Calculated properties

formula & symmetry & case & method & remark & vacancy trapping energy of interstitial argon neglecting zero-point energy (positive when trapping is favorable) [eV] & vacancy trap binding energy for the argon interstitial (attraction positive, r2SCAN ZPVE included) [eV] \\
\hline
tantalum nitride & P$\bar{6}$m2 & argon trapped by the tantalum vacancy, Ar coordinated by 6 N and 8 Ta & RPBE on rescaled r²SCAN geometries & not checked against measurements; the small cell strains the interstitial, raising its energy; a lower, broken-up form of the interstitial isn't counted & 9.73 & 9.75 \\
rhodium aluminide & Pm$\bar{3}$m & argon trapped by the aluminum vacancy, Ar coordinated by 8 Rh and 6 Al & RPBE on rescaled r²SCAN geometries & not checked against measurements; the small cell strains the interstitial, raising its energy & 6.58 & 6.59 \\
hafnium nitride & Fm$\bar{3}$m & argon trapped by the nitrogen vacancy, Ar coordinated by 6 Hf and 12 N & PBEsol on rescaled r²SCAN geometries & not checked against measurements; the small cell strains the interstitial, raising its energy & 4.31 & 4.33 \\